DFT results

m-zirconium dioxide, complex of a fluorine dopant on an oxygen site and an oxygen vacancy (F(O)–V(O)), charge 0, spin 1/2, on the O site with 4 Zr at a mean 2.21 Å and the O site with 3 Zr at a mean 2.09 Å, about C1 symmetry, nucleus: Zr with 6 O at 2.04 to 2.31 Å, 3.33 Å from the atom with the most spin | DD-PBE0 on HSE06 geometries (remark: hardly checked against measurements for such a metal; much of the isotropic part may be the PAW potential's error; the isotropic part is numerically unsure by about 3 MHz; the orbital term is left out, and may be large; the isotropic part lacks core polarization) | isotropic ⁹¹Zr hyperfine coupling a: 8.15 MHz
cyclo[CCH(O)CHCHCH]_ads → cyclo[CCCH(O)CHCH]_ads + H_ads at the ruthenium (10-15) surface | harmonic transition-state theory on r2SCAN+rVV10//rev-vdW-DF2 (remark: the same calculation in rev-vdW-DF2 missed its lab check on barriers) | log10 of the forward rate constant in s⁻¹ (200 °C): 9.0 | log10 of the forward rate constant in s⁻¹ (300 °C): 9.8 | log10 of the forward rate constant in s⁻¹ (400 °C): 10.4 | log10 of the backward rate constant in s⁻¹ (300 °C, per site at unit coverages): 6.5
Li–Bi pair (neutral atoms, isolated), lowest electronic state found, the interaction energy over the bare nuclei's repulsion | scalar-relativistic r2SCAN (remark: not checked against measurements; lacks spin-orbit coupling, which matters here) | screening function (0.7 Å apart): 0.0319 | screening function (0.8 Å apart): 0.0231 | screening function (0.9 Å apart): 0.0166 | screening function (1 Å apart): 0.0121 | screening function (1.1 Å apart): 0.00891 | screening function (1.2 Å apart): 0.00663
Ca/Ta co-doped rocksalt GaN with 4.17% Ca and 2.08% Ta on the cation sites, stress-free, one quasi-random Ga45Ca2TaN48 cell | r2SCAN+rVV10 | mean Bader charge of Ga: 1.74 e | mean Bader charge of Ta: 2.69 e | mean Bader charge of Ca: 1.43 e | mean Bader charge of N: -1.75 e
tungstenite (tungsten disulphide) [P63/mmc], bromine dopant on a sulfur site (Br(S)) | HSE06 (remark: this method missed its lab check) | highest stable charge: 1 e | lowest stable charge: 0.00 e
Si(100)-(2×1), with one H on each dimer atom, etch step (*O)(*Si)(*SiH)SiF + HF(g) → (*Si)(*SiH)SiF2···*OH (HF adding across the Si-O back bond; O inserted in one of its back bonds), 1.18 nm² cell | HSE06-D3(BJ)//r2SCAN+rVV10 (remark: not checked against measurements) | adsorption energy before reaction (negative if bound): -0.36 eV | reaction energy (from the separated reactants to the product): 0.51 eV | reaction energy (from the separated reactants to the product, at the best site found): 0.23 eV
EtOH adsorbed on bare TiN(100), coverage 0.86 per nm², intact | vdW-DF2 (remark: the same calculation in r2SCAN+rVV10 missed its lab check) | adsorption energy (negative if bound): -0.73 eV
gaseous PhEt, PhEt: ethylbenzene | PBE0-D3(BJ) | dipole moment: 0.42 D | HOMO energy: -6.97 eV | calculated HOMO-LUMO gap: 6.73 eV | zero-point energy: 412.8 kJ/mol | standard entropy at 298 K: 350 J/(mol K)
third intermediate in the aqueous cleavage of the Si-O bond of Si(OH)2-O in the ring Si(OH)2O(Si(OH)2O)3 (a cluster model of SiO2) by HF2⁻, 3 further explicit waters, etchant at 1 mol/L, associative path; at this point: adduct | B3LYP-D4/C-PCM | Si-O distance (bond to the leaving group): 1.911 Å | Si-F distance (new bond): 1.720 Å | angle between the new bond and the bond to the leaving group: 177 degrees
Si0.5Ge0.5(100)(2×1) surface with one hydrogen atom bonded to each end of every dimer, O atom (in C3H7O; bonded to C, and to Si of the surface) of reacted acetone (turned into C3H7O (with H from the slab, on Si)), coverage 0.82 per nm² | PBEsol ΔSCF on r2SCAN+rVV10 geometries (remark: one random arrangement of the alloy; other products may be lower) | core-level O 1s binding energy (from the vacuum level of the adsorbate-free surface, calibrated to one measured line): 536.17 eV
amorphous InGaZnO4 (cooled at 270 K/ps), In atom (bonded to 5 O at 2.07 to 2.23 Å), defect-free, quenched sample 4 | LAK on r2SCAN geometries (remark: such values missed their lab check, which had only other elements; a learned potential made the glass; the sign means little, as η is near 1) | quadrupole coupling C_Q of ¹¹⁵In: -115 MHz
amorphous Si3N4 with 4.3 NH2 and 4.3 NH per nm², reaction [C5H7O2]* + HfI4 → I* + [C5H7O2]HfI3 at a full inhibitor layer of acetylacetone (enol) (bound by Hacac + NH2* → C5H7O2* + NH3; 3.4 per nm²), less one molecule per cell,, 1.16 nm² cell, gas at 10 Pa | transition-state theory on optB88-vdW//r2SCAN+rVV10 (remark: not checked against measurements; its edge-sharing tetrahedra may be unusually reactive; one patch of a glass that a learned potential made; the slab has a lower form; with estimated vibrations) | log10 of the net rate per site in s⁻¹, ignoring competing reactions (150 °C): -11.2 | log10 of the net rate per site in s⁻¹, ignoring competing reactions (250 °C): -6.6 | log10 of the net rate per site in s⁻¹, ignoring competing reactions (350 °C): -4.6
bare W(110), reaction HfCp2Me2 → Hf(C5H5)2Me* + Me* (HfCp2Me2 = bis(cyclopentadienyl)dimethylhafnium) at a full inhibitor layer of pyridine (bound by pyridine → C5H4N* + ½ H2; 4.7 per nm²), less one molecule per cell,, 1.48 nm² cell | rev-vdW-DF2//r2SCAN+rVV10 (remark: not checked against measurements; an unconfirmed saddle) | transition-state energy (relative to the separated reactants): 1.24 eV | activation barrier (from the adsorbed state): 2.28 eV | shift of the transition-state energy by the inhibitor (inhibited less uninhibited surface, each at its best site): 3.12 eV
splitting of chemisorbed CH3NH into adsorbed CH3N and a hydrogen adatom on Al-terminated Al3Ti(110) | harmonic transition-state theory on optB88-vdW//rev-vdW-DF2 (remark: the same calculation in rev-vdW-DF2 missed its lab check on barriers) | log10 of the forward rate constant in s⁻¹ (200 °C): 5.6 | log10 of the forward rate constant in s⁻¹ (300 °C): 6.9 | log10 of the forward rate constant in s⁻¹ (400 °C): 7.8 | log10 of the backward rate constant in s⁻¹ (300 °C, per site at unit coverages): 4.3
a-SiO2 with an OH site density of 4.1 sites/nm², Mo(CO)6 adsorbed on a full inhibitor layer of (dimethylamino)trimethylsilane (bound by SiMe3(NMe2) + H* → SiC3H9* + C2H7N; 2.8 per nm²), 1.45 nm² cell, gas at 10 Pa | transition-state theory on optB88-vdW//r2SCAN+rVV10 (remark: not checked against measurements; one patch of a glass that a learned potential made; the slab has a lower form; with estimated vibrations) | log10 of the equilibrium fractional coverage by the intact molecule, ignoring reactions (250 °C): -6.3
BH2Br/Mo(110) | rev-vdW-DF2 (remark: some starts fell apart, so it may be short-lived) | zero-point energy change on adsorption: 0.02 eV | net Bader charge on the adsorbate: -0.75 e | work function change on adsorption (one adsorbate per 1.12 nm²): -0.16 eV | highest harmonic wavenumber of the adsorbate: 2007 cm-1
Y,Nb-codoped polar orthorhombic ZrO2 (Pca2₁) with 3.12% Y and 3.12% Nb on the cation sites, stress-free, one quasi-random Zr30YNbO64 cell, uniform polarization reversal through the tetragonal structure | HSE06 on r2SCAN+rVV10 geometries (remark: not checked against measurements) | switching barrier: 35.4 meV per formula unit
amorphous In-Ga-Zn oxide (In:Ga:Zn = 5:1:3), In atom (bonded to 6 O; 3.20 Å from the defect) at an O vacancy holding one H (charge +1; as H on metal; the missing O was bonded to 2 In, 1 Ga and 1 Zn; nearest metals Ga at 2.0 Å, In at 2.3 Å, In at 2.5 Å, Zn at 2.5 Å and In at 3.4 Å) | r2SCAN (remark: such values missed their lab check, which had only other elements; a learned potential made the glass; the sign means little, as η is near 1) | quadrupole coupling C_Q of ¹¹⁵In: -90 MHz | field-gradient asymmetry η: 0.91
gas-phase dissociative ionization e⁻ + nBuOH → CH2CH2OH + C2H5⁺ + 2 e⁻, parent molecule: 1-butanol | B2GP-PLYP-D3(BJ)//ωB97X-D3(BJ) (remark: this method's mean absolute error is over its lab check's limit) | thermochemical threshold energy at 0 K: 11.72 eV
chlorinated monoclinic HfO2(-111), with 2.3 terminal Cl and 6.9 bridging Cl per nm², surface O atom (bonded to 3 Hf; 2.8 Å below the surface's top heavy atom; one of 9 alike) | HSE06 ΔSCF on r2SCAN+rVV10 geometries (remark: its lab check passed, but had no case like this) | core-level O 1s binding energy (from the vacuum level, calibrated to one measured line): 536.72 eV | core-level O 1s binding-energy shift (relative to the substrate's own line): -0.33 eV
gas-phase oxidative addition Ru(PhEt) + HI → RuH(PhEt)I, PhEt: ethylbenzene | ωB97X-D3(BJ) (ωB97X-V for some structures) | activation entropy at 298 K and 1 bar (from separated reactants, triplet path): -116.4 J/(mol K) | zero-point contribution to the activation enthalpy (from separated reactants, triplet path): 2.1 kJ/mol
SrPtIn [Pnma], r2SCAN structure, axes b < a < c | PBEsol + Boltzmann transport with a constant mean free path (remark: the same calculation in r2SCAN missed its lab check; so anisotropic that a polycrystal's value can lie far from the mean) | ordinary weak-field Hall coefficient at 295 K (negative if electron-like) (field along a): 3.64 ×10⁻¹⁰ m³/C | ordinary weak-field Hall coefficient at 295 K (negative if electron-like) (field along b): -4.28 ×10⁻¹⁰ m³/C | ordinary weak-field Hall coefficient at 295 K (negative if electron-like) (field along c): 2.31 ×10⁻¹⁰ m³/C | ordinary weak-field Hall coefficient at 295 K (negative if electron-like) (averaged over directions): 0.556 ×10⁻¹⁰ m³/C
amorphous InGaZnO_x (In/Ga/Zn molar ratio 3/1/2), Ga atom (neighbours O at 1.85, 1.91, 1.96, 1.98 and 2.00 Å; nearest metal Zn at 2.95 Å; 2.64 Å from the defect) at interstitial H (charge +1; as a hydroxyl; nearest metals Zn at 2.4 Å, In at 2.5 Å, Ga at 2.6 Å, Ga at 2.9 Å and In at 2.9 Å) | r2SCAN (remark: such values missed their lab check; a learned potential made the glass; includes a lasting rearrangement of the glass; the sign means little, as η is near 1) | quadrupole coupling C_Q of ⁷¹Ga: 8.3 MHz | field-gradient asymmetry η: 1
chlorine substituted for silicon at the (011) twin boundary in MnP-structured NiSi, one solute atom per 0.66 nm² | RPBE (remark: not checked against measurements) | segregation energy from a substitutional site in bulk NiSi (negative if bound) (most stable site): -0.32 eV
gas-phase ion-pair formation e⁻ + Ga(NMe2)2 → Ga(NMe2)⁺ + NMe2⁻ + e⁻ | r2SCAN-D4//ωB97X-D3(BJ) (remark: not checked against measurements) | thermochemical threshold energy at 0 K: 7.96 eV
amorphous ternary oxide containing gallium and zinc in a mole ratio of 1 to 1, Ga atom (bonded to 4 O; 2.70 Å from the defect) at an O vacancy holding two H (charge 0; as two H on metals; the missing O was bonded to 2 Ga and 2 Zn; nearest metals Ga at 1.9 Å, Zn at 2.3 Å, Zn at 2.7 Å, Zn at 3.0 Å and Ga at 3.0 Å) | r2SCAN (remark: such values missed their lab check; a learned potential made the glass) | quadrupole coupling C_Q of ⁷¹Ga: 11.8 MHz | field-gradient asymmetry η: 0.59
amorphous InGaZnO_x (In/Ga/Zn molar ratio 4/2/3), hydroxyl's O at interstitial H (charge +1) | r2SCAN with a full core hole (remark: such values missed their lab check; a learned potential made the glass; some sites aren't minima in HSE06; some sites include a lasting rearrangement of the glass) | centroid of the O K-edge absorption (over 528 to 548 eV, with 1 eV broadening, calibrated to ZnO's measured peak, mean over 16 sites): 539.37 eV | centroid of the O K-edge absorption (over 528 to 548 eV, with 1 eV broadening, calibrated to ZnO's measured peak, lowest of 16 sites): 538.97 eV | centroid of the O K-edge absorption (over 528 to 548 eV, with 1 eV broadening, calibrated to ZnO's measured peak, highest of 16 sites): 539.71 eV | scatter (1σ) of the centroid of the O K-edge absorption (over 16 sites): 0.21 eV | centroid of the O K-edge absorption (over 528 to 548 eV, with 1 eV broadening, calibrated to ZnO's measured peak, mean over the 3 sites where it's bonded to 2 In and 1 Zn): 539.57 eV | centroid of the O K-edge absorption (over 528 to 548 eV, with 1 eV broadening, calibrated to ZnO's measured peak, mean over the 6 sites where it's bonded to 1 In and 2 Zn): 539.29 eV
aqueous cleavage of the Si-O bond of SiH(OSiH3)2-OSiH3 (a cluster model of hydrogen silsesquioxane) by water (helped by H3PO4), 3 further explicit waters, etchant at 1 mol/L, associative path | ωB97M-V/SMD//B3LYP-D4 (remark: this method missed its lab check) | Gibbs energy of the reactant complex relative to the separated reactants (25 °C): 28.1 kJ/mol | Gibbs energy of the first transition state relative to the separated reactants (Si-O forms, 25 °C): 68.8 kJ/mol | Gibbs energy of the intermediate relative to the separated reactants (adduct, 25 °C): 67.6 kJ/mol | Gibbs energy of the second transition state relative to the separated reactants (Si-O breaks and 2 H transfers, 25 °C): 81.1 kJ/mol | Gibbs energy of the product complex relative to the separated reactants (25 °C): 31.0 kJ/mol
perovskite-phase SrTiO3, (110) film clamped to the lattice of SrMoO3, space group Cc, pseudocubic axes a ≤ b | LDA (remark: the same calculation in r2SCAN+rVV10 missed its lab check; the cell is polar, so this may be a frozen ferroelectric's response; r2SCAN+rVV10 missed a lab check of how strain shifts anatase's soft mode; omits the quantum motion that keeps real SrTiO3 non-polar) | soft-mode frequency along a: 72 cm-1 | soft-mode frequency along b: 72 cm-1 | soft-mode frequency along c: 29 cm-1 | soft-mode share of the ionic permittivity along a: 0.63 | soft-mode share of the ionic permittivity along b: 0.56 | soft-mode share of the ionic permittivity along c: 0.49
displacement of H2O from [Ga(H2O)6]³⁺ by C3H4N2 to form [Ga(C3H4N2)(H2O)5]³⁺ in aqueous solution, ligand, in any protonation state: imidazole | ωB97M-V/SMD//B3LYP-D4 with no outer waters (remark: this method missed its lab check; the method's mean absolute error on like measurements is 8.1 log units) | log10 of the binding constant at 25 °C: 6.3 | standard Gibbs energy of reaction at 25 °C: -36.1 kJ/mol
near-interface O vacancy in Al2O3/GaN(0001), 4.8 Å into the amorphous Al2O3 from interface 1, the Ga face, (0001), of GaN against Al2O3, at a site bonded to 3 Al | HSE06 (remark: one site in one model; a lower structure may be missing; this method missed its lab check; includes rebonding) | mass-weighted displacement ΔQ between the charge states (+2/0): 16.9 amu^½ Å
Y,Ti-codoped t-HfO2 (P42/nmc) with 12.5% Y and 6.25% Ti on the cation sublattice and 3.12% of O sites vacant for charge compensation, stress-free, one quasi-random Hf26Y4Ti2O62 cell | r2SCAN+rVV10 (remark: the tetragonal cell is distorted, and is tetragonal only on average) | mean Bader charge of Y: 2.26 e | mean Bader charge of Hf: 2.73 e | mean Bader charge of Ti: 2.34 e | mean Bader charge of O: -1.37 e